Simulation summary

KCrS2 (space group R3m), Ti substituting for Cr, 1 in 7
functional: TM
remark: doubtful
total magnetic moment per cell: 17 μB
maximum local spin moment: 2.936 μB

Hf2ZrTiO8 (space group P-42m), neutral F interstitial, 24-atom cell
functional: MS0
total magnetic moment per cell: 1 μB
maximum local spin moment: 0.107 μB

wurtzite BeO (space group P63mc, hexagonal), Sb dopant on a Be site, 1 in every 24 substituted
functional: r²SCAN
total magnetic moment per cell: 0.998 μB
maximum local spin moment: 0.314 μB

As3In8P5 (space group P3m1, trigonal), neutral In monovacancy (site 3 of 8), 48 atoms/cell
functional: MGGAC
remark: doubtful: the moment doesn't fit the electron count, so bands are partly filled on this k-mesh
total magnetic moment per cell: 1.953 μB
maximum local spin moment: 0.355 μB

cubic perovskite CaCsH3, neutral H monovacancy, 40 atoms/cell
functional: rVV10
total magnetic moment per cell: 1 μB
maximum local spin moment: 0.097 μB

BaCoO3 (space group R-3m, rhombohedral), neutral interstitial O, 30 atoms/cell
functional: HSE06
total magnetic moment per cell: 6 μB
maximum local spin moment: 1.025 μB

WMoSSe3 (space group Pmm2), Cl substituting for S, 1 in 8
functional: rVV10
total magnetic moment per cell: 1 μB
maximum local spin moment: 0.372 μB

Al3B2As5 (space group Cm), neutral As vacancy (next to 1 B), 30-atom cell
functional: r2SCAN+rVV10
total magnetic moment per cell: 1 μB
maximum local spin moment: 0.176 μB

AlInN3Y (space group P21, monoclinic), neutral Al monovacancy, 36 atoms/cell
functional: PBEsol
total magnetic moment per cell: 3 μB
maximum local spin moment: 0.542 μB

CaO7Si2Zr (space group C2, monoclinic), Ga dopant on a Si site, 1 in every 6 substituted
functional: r²SCAN
total magnetic moment per cell: 1 μB
maximum local spin moment: 0.679 μB

Ga5InP6 (space group Pmm2, orthorhombic), neutral P monovacancy (site 1 of 4), 24 atoms/cell
functional: PBEsol
remark: doubtful
total magnetic moment per cell: 0.202 μB
maximum local spin moment: 0.021 μB

Bi2S3O12 (space group C2/c), P substituting for O (site 3 of 6), 1 in 24
functional: PBEsol
total magnetic moment per cell: 1 μB
maximum local spin moment: 0.403 μB

Ge2O6TiZr (space group R3m, rhombohedral), Ga dopant on a Ge site (site 2 of 2), 1 in every 6 substituted
functional: OFR2
total magnetic moment per cell: 1 μB
maximum local spin moment: 0.403 μB

B2CaS4 (space group Cc, monoclinic), neutral B monovacancy (3-fold site), 42 atoms/cell
functional: PBEsol
total magnetic moment per cell: 1 μB

BaUSi2O8 (space group Cmcm), neutral Si interstitial, 24-atom cell
functional: PBEsol+SOC
remark: doubtful: the moment doesn't fit the electron count, so bands are partly filled on this k-mesh
total magnetic moment per cell: 0.949 μB
maximum local spin moment: 0.499 μB
largest orbital moment magnitude on any atom: 0.597 μB

AsIn4P3 (space group I212121, orthorhombic), Ge dopant on an As site, 1 in every 4 substituted
functional: r²SCAN
remark: doubtful
total magnetic moment per cell: 0.382 μB
maximum local spin moment: 0.094 μB